Simulation summary

Calculations on GeSc$_4$STe$_6$ [P-3m1, No. 164] with r2SCAN+rVV10 (remark: doubtful: the gap is so narrow that the bands may be inverted) yield an electron band mass of 0.80 m₀.
With DFT-PBEsol, we obtain for SrYAgS$_3$ [Cmcm, No. 63] an electron band mass of 0.76 m₀.
Calculations on Mg$_5$ZnS$_2$Te$_4$ [Cm, No. 8] with DFT (r2SCAN) yield an electron band mass of 0.23 m₀.
Calculations on calcium disulfide [I4/mcm, No. 140] with DFT (r2SCAN) yield an electron band mass of 0.58 m₀.
Calculations on CdHg$_2$Te$_3$ [Cmc2$_1$, No. 36] with hybrid DFT (HSE06) yield an electron band mass of 0.04 m₀.
With rMGGAC, we obtain for Cs$_2$TeCl$_2$Br$_4$ [I4/mmm, No. 139] an electron band mass of 0.54 m₀.
With DFT (r2SCAN), we obtain for Pb4ZnS5 [R-3m] an electron band mass of 0.28 m₀.
Calculations on BeAg2TiSe4 [I-42m] with MGGAC yield an electron band mass of 2.55 m₀.
Calculations on CsRbSb2STe3 [P1] with AM05 yield an electron band mass of 1.06 m₀.
Calculations on PbZn3Se2STe [Cm] with PBEsol+D3 yield an electron band mass of 0.24 m₀.
With LDA (VWN), we obtain for Mg$_2$Al$_2$S$_3$Te$_2$ [P-3m1, No. 164] an electron band mass of 0.33 m₀.
Calculations on AgScGeS$_4$ [I-4, No. 82] with DFT-PBEsol yield an electron band mass of 0.96 m₀.
With TASK, we obtain for IrGaS [Pmn2$_1$, No. 31] an electron band mass of 0.57 m₀.
Calculations on Hf$_2$TiO$_6$ [C2/m, No. 12] with DFT-PBEsol yield an electron band mass of 1.70 m₀.
Calculations on Pb$_5$S$_2$Se$_3$ [R3m, No. 160] with DFT-PBEsol yield an electron band mass of 0.38 m₀.
With MGGAC, we obtain for Y$_2$Sc$_2$AlN$_5$ [R-3m, No. 166] an electron band mass of 0.30 m₀.
Calculations on RbScC$_2$S$_5$O [P1, No. 1] with mBEEF (remark: doubtful) yield an electron band mass of 1.48 m₀.
Calculations on RbCdYBrCl$_5$ [P1, No. 1] with DFT-PBEsol yield an electron band mass of 0.67 m₀.
Calculations on Ba2LaTaS6 [R-3] with DFT-PBEsol yield an electron band mass of 0.42 m₀.
Calculations on Cs$_4$OCl$_2$ [I4/mmm, No. 139] with DFT-PBEsol yield an electron band mass of 0.44 m₀.
Calculations on In$_5$P$_2$As$_3$ [I-4m2, No. 119] with HISS yield an electron band mass of 0.06 m₀.
With DFT-PBEsol, we obtain for MgCdO$_2$ [Pmmn, No. 59] an electron band mass of 0.21 m₀.
Calculations on PbAl$_2$SnO$_6$ [Amm2, No. 38] with BLYP yield an electron band mass of 0.75 m₀.
Calculations on CsRbK2Se2 [P4mm] with OFR2 yield an electron band mass of 0.29 m₀.